At the PBEsol level, Si: silicon with 1 C added and 3 Si removed, in charge state −2, structure 21445f shows an energy relative to the starting structure of 0.12 eV.